With r2SCAN+rVV10 shifted to the HSE06 gap, we obtain for Ba₅OSe₄ [I4] a threshold energy for direct absorption of 1 per micrometer of 3.11 eV, a calculated E_onset − E_g of 0.19 eV, a threshold energy for direct absorption of 10 per micrometer of 3.42 eV, a linear absorption coefficient (direct transitions, 589 nm) of 0.00 per μm and an ideal solar cell efficiency for a 0.5 μm thick absorber with direct absorption only of 3.1 %. With r2SCAN shifted to the HSE06 gap, we obtain for BaCu₂(TeO₃)₂Cl₂ [P2₁] a threshold energy for direct absorption of 1 per micrometer of 3.38 eV, a calculated E_onset − E_g of 0.00 eV, a threshold energy for direct absorption of 10 per micrometer of 3.70 eV, a linear absorption coefficient (direct transitions, 589 nm) of 0.00 per μm and an ideal solar cell efficiency for a 0.5 μm thick absorber with direct absorption only of 1.8 %. With r2SCAN shifted to the HSE06 gap, we obtain for NaCmF₄ [P3] a threshold energy for direct absorption of 1 per micrometer of 7.51 eV, a calculated E_onset − E_g of 0.13 eV, a threshold energy for direct absorption of 10 per micrometer of 9.76 eV, a linear absorption coefficient (direct transitions, 589 nm) of 0.00 per μm and an ideal solar cell efficiency for a 0.5 μm thick absorber with direct absorption only of 0.0 %. With r2SCAN shifted to the HSE06 gap, we obtain for CuZn(SO₄)₂ [C2/m] a threshold energy for direct absorption of 1 per micrometer of 3.57 eV, a calculated E_onset − E_g of 0.16 eV, a threshold energy for direct absorption of 10 per micrometer of 4.39 eV, a linear absorption coefficient (direct transitions, 589 nm) of 0.00 per μm and an ideal solar cell efficiency for a 0.5 μm thick absorber with direct absorption only of 0.7 %.